Simulation summary

Task: estimate the LAK on r2SCAN geometries result for an In atom (bonded to 5 O at 2.01 to 2.32 Å) in amorphous In-Ga-Zn oxide (In:Ga:Zn = 2:1:3) (defect-free, quenched sample 2) (remark: such values missed their lab check, which had only other elements; a learned potential made the glass).
Answer: quadrupole coupling C_Q of ¹¹⁵In 258 MHz

Q: What does RPBE on r2SCAN geometries give for dissolved Fe in NiAl (Pm-3m) (rich limits set by the pure elements or spontaneous vacancies, ignoring other compounds) (remark: the same calculation in r2SCAN missed its lab check; this route is in doubt)?
A: The equilibrium activation energy of diffusion by Ni vacancies, from its most stable site (Ni-rich) is 4.18 eV and the equilibrium activation energy of diffusion by Ni vacancies, from its most stable site (Al-rich) is 2.52 eV.

Q: What does transition-state theory on optB88-vdW//r2SCAN+rVV10 give for tetrakis(dimethylamido)hafnium adsorbed on a full inhibitor layer of hexafluoroacetylacetone (enol) (bound by Hhfac → C5HO2F6* + ½ H2; 2.5 per nm²), less one molecule per cell, on clean ruthenium (0001) surface (1.57 nm² cell, gas at 10 Pa) (remark: not checked against measurements; with estimated vibrations)?
A: The log10 of the equilibrium fractional coverage by the intact molecule, ignoring reactions (250 °C) is -2.2.

Task: estimate the r²SCAN result for an O atom (bonded to 2 Ga and 2 Zn; 2.71 Å from the defect) at an O vacancy holding one H (charge -1; as H on metal; the missing O was bonded to 1 In and 2 Ga; nearest metals Ga at 1.9 Å, In at 2.0 Å, Ga at 2.7 Å, Zn at 3.1 Å and Zn at 3.3 Å) in amorphous phase of In-Ga-Zn-O with 2:1:1 cation stoichiometry (remark: such values missed their lab check; a learned potential made the glass; it may ionize in a larger cell; metals trap two of the electrons, and in HSE06 such forms are almost never as stable as charge +1).
Answer: quadrupole coupling C_Q of ¹⁷O -3.57 MHz and field-gradient asymmetry η 0.59

Q: What does r2SCAN+rVV10 give for a 2-atom Rh cluster on β-Si3N4(0001) with 6.0 Si-H and 6.0 NH per nm² (lowest form found, including any reaction with the surface) (remark: it reacts with the surface, and a lower structure may well be missing)?
A: The shortest Rh-Rh distance within the cluster is 2.54 Å, the shortest distance to a surface H atom is 1.58 Å, the net Bader charge on the cluster is -0.85 e, the net Hirshfeld spin moment on the cluster is 0.0 μB and the adhesion energy against the free cluster frozen in this shape (positive if bound) is 5.20 eV.

Task: estimate the ωB97X-D3(BJ) result for gaseous Hf(EtCp)⁻ (triplet, anion of: (ethylcyclopentadienyl)hafnium) (remark: a ground state's spin is unsure).
Answer: shortest Hf-C distance (center to ligand) 2.426 Å and longest Hf-C distance (center to ligand) 2.436 Å

Q: What does ωB97M-V//ωB97X-D3(BJ) give for the gas-phase dissociative ionization e⁻ + Nb(NtBu)(NEt2) → Nb(NtBu)⁺ + NEt2 + 2 e⁻ (remark: not checked against measurements; a ground state's spin is unsure)?
A: The thermochemical threshold energy at 0 K is 9.57 eV.

Task: estimate the RPBE result for cubic PdAl2 (Fm-3m, #225) (remark: not checked against measurements).
Answer: electron-phonon coupling constant λ 0.417, transport electron-phonon coupling constant λ_tr 0.409 and logarithmic average phonon energy ω_log 16.7 meV

Q: What does r²SCAN give for an In atom (bonded to 5 O; 2.46 Å from the defect) at interstitial H (charge -1; as H on metal; nearest metals In at 1.8 Å, In at 2.2 Å, Zn at 2.4 Å, In at 2.5 Å and In at 3.1 Å) in amorphous In-Ga-Zn oxide (In:Ga:Zn = 4:2:3) (remark: not checked against measurements; a learned potential made the glass; usually not the lowest form at this charge; without the cell's charged background, about 0.2 eV higher per unit of positive charge; with the core hole its sign may differ)?
A: The initial-state In 1s binding-energy shift (relative to its element's mean in the defect-free film) is -0.09 eV and the initial-state In 1s binding-energy shift (relative to the same atom without the defect) is 0.01 eV.

Task: estimate the r2SCAN + Boltzmann transport result for MnP-type PtSi(010) roughened by a half-monolayer strip of its own atoms between two straight steps (steps about 11.9 Å apart, 134 Å² surface cell) (remark: this method missed its lab check on pure metals).
Answer: diffuseness 1 - p of electron scattering (share of drift momentum lost, 0 if specular) 0.675, added resistivity times thickness per surface of a thick film (averaged over current directions) 19.66 μΩ cm nm, added resistivity times thickness per surface of a thick film (current along [100], parallel to the steps) 15.76 μΩ cm nm and added resistivity times thickness per surface of a thick film (current along [001], across the steps) 23.62 μΩ cm nm

Task: estimate the scalar-relativistic r2SCAN result for the Tc–Rh pair (neutral atoms, isolated) (lowest electronic state found, relative to the separate atoms) (remark: not checked against measurements).
Answer: interaction energy (0.7 Å apart) 931.0 eV, interaction energy (0.8 Å apart) 538.9 eV and interaction energy (0.9 Å apart) 313.6 eV

Task: estimate the ωB97M-V/SMD//B3LYP-D4 result for the aqueous cleavage of the Sn-O bond of Sn(OH)2F-OSn(OH)3 (a cluster model of SnO2) by OH⁻ (3 further explicit waters, etchant at 1 mol/L, hydrolysis) (remark: this method missed its lab check; the metal has fewer neighbors than in many solids, so may react far more easily than its film; the metal may hold too few waters; ωB97M-V's barriers on metals are below measured ones; forms with a further bridge, which can be much lower, were left out).
Answer: gas-phase electronic part of the Gibbs energy barrier at 25 °C 35.5 kJ/mol, continuum solvation part of the Gibbs energy barrier at 25 °C 10.4 kJ/mol, zero-point part of the Gibbs energy barrier at 25 °C -1.5 kJ/mol, thermal enthalpy part of the Gibbs energy barrier at 25 °C -3.5 kJ/mol and entropic (-TΔS) part of the Gibbs energy barrier at 25 °C 7.2 kJ/mol

Q: What does r2SCAN+rVV10 give for single W atom on freestanding h-BN monolayer with a 21.8° tilt grain boundary of pentagon-heptagon (5-7) pairs containing N-N bonds (remark: not checked against measurements; the highest hop lies on one face, not in the crossing; assumes that the spin changes freely)?
A: The barrier to pass through the sheet from its deepest site is 3.43 eV.

Task: estimate the DLPNO-CCSD(T)/CBS//B3LYP-D4 plus ωB97M-V/SMD solvation result for the wet-etch step in which aqueous OH⁻ breaks the Si-O bond of the SiO2 cluster model Si(OH)2F-OSi(OH)3 (2 further explicit waters, etchant at 1 mol/L, associative path) (remark: this method missed its lab check).
Answer: Gibbs energy barrier at 25 °C (largest rise from the reactants or any minimum reached first) 42.7 kJ/mol and log10 of the Eyring rate per bond in s⁻¹ (25 °C, 1 mol/L of etchant) 5.3

Task: estimate the PBEsol result for rutile TiO2 with 2 La for Ti and 1 O vacancy in 8 formula units (lowest arrangement found, (001) film at +2% biaxial strain, space group P1, the ideal rutile cell's axes a ≤ b, single domain at 0 K and fixed strain) (remark: the same calculation in r2SCAN+rVV10 missed its lab check; the rutile cell is partly reconstructed; the cell is polar, so this may be a frozen ferroelectric's response; undoped rutile TiO2 comes out much too soft).
Answer: lowest principal static permittivity 13.7, middle principal static permittivity 34.4 and highest principal static permittivity 49.5

Q: What does r²SCAN give for W at the Σ3 (111)[1-10] symmetric tilt grain boundary in fcc Rh (substituting for Rh on the boundary plane, one solute atom per 0.75 nm²) (remark: this method missed its lab check)?
A: The segregation energy from a substitutional site in bulk Rh (negative if bound) is -0.02 eV.